With r²SCAN, we obtain for a substitutional Pt atom in hexagonal close-packed osmium (on 1 of 36 sublattice sites) a density of electronic states g(E) within roughly 0.4 eV on either side of the Fermi level of 0.562 states/eV per atom.